Computed values

Within r2SCAN, Be₃B₁₁C₂ (Cm) is found to have a ρ_calc of 2.45 g cm⁻³, an energy relative to competing phases of 84 meV/atom, a crystal binding energy relative to isolated atoms of 6.02 eV atom⁻¹ and a density of states at the Fermi energy of 0.15 per eV per atom.

Within r2SCAN+U, LiFe₃O₅ (P2₁) is found to have a formation enthalpy of -1.71 eV atom⁻¹.

Within PBE, ZrCo₃B₂ (R-3m) is found to have a net magnetization of 0.00 μB/atom.

Within r2SCAN, LiBaLuS₃ (Cmcm) is found to have a cell volume per atom of 22.9 Å³/atom.